DFT results

* YSc₃GaN₅ (P1): DFT (PBEsol) density 5.210 g/cm³, mean distance to the nearest neighbour 2.178 Å, mean distance from Ga to its 6 nearest neighbours 2.251 Å
* Al3InP4 (P-43m): DFT (PBE) density 3.003 g/cm³, mean distance to the nearest neighbour 2.414 Å, lattice constant a 5.612 Å, mean distance from Al to its 4 nearest neighbours 2.396 Å, mean distance from In to its 4 nearest neighbours 2.540 Å
* Sr4Al6O13 (I-43m): DFT (PBEsol) density 3.220 g/cm³, mean distance to the nearest neighbour 1.906 Å, lattice constant a 9.057 Å, mean distance from Sr to its 4 nearest neighbours 2.433 Å
* SrCa₃Hf₂Sn₂O₁₂ (P4̄): DFT (PBEsol) density 6.437 g/cm³, mean distance to the nearest neighbour 2.133 Å, lattice constant a 5.612 Å, lattice constant c 8.142 Å, mean distance from Sr to its 8 nearest neighbours 2.684 Å, mean distance from Ca to its 8 nearest neighbours 2.638 Å
* SrCaTi₂O₆ (Fm3̄m): DFT (r2SCAN) density 4.539 g/cm³, mean distance to the nearest neighbour 2.101 Å, lattice constant a 7.761 Å, mean distance from Sr to its 12 nearest neighbours 2.744 Å, mean distance from Ca to its 12 nearest neighbours 2.744 Å
* InAsSb2Se2Te4 (Imm2): DFT (PBEsol) density 6.671 g/cm³, mean distance to the nearest neighbour 2.918 Å, lattice constant a 4.100 Å, lattice constant b 6.087 Å, lattice constant c 21.97 Å, mean distance from In to its 6 nearest neighbours 3.012 Å
* SnSi7Ge7C (R3m): DFT (LDA) density 4.348 g/cm³, mean distance to the nearest neighbour 2.250 Å, lattice constant a 7.653 Å, lattice constant c 18.88 Å, mean distance from Ge to its 4 nearest neighbours 2.393 Å, mean distance from C to its 4 nearest neighbours 2.084 Å
* Li4SrPb3N4 (I-42m): DFT (PBE) density 6.232 g/cm³, mean distance to the nearest neighbour 2.168 Å, lattice constant a 5.492 Å, lattice constant c 14.01 Å, mean distance from Sr to its 4 nearest neighbours 2.568 Å, mean distance from Pb to its 4 nearest neighbours 2.631 Å